Computed values

PET-OMat-S (machine-learned potential) run on rhombohedral ordered GaSb0.8As0.2 [R3m] finished: lowest zone-center optical phonon frequency (negative if imaginary) = 33.05 cm^-1